When Ca2RuH6 (Fm-3m) is calculated with r²SCAN+rVV10, the net moment is 0.0 μB per atom.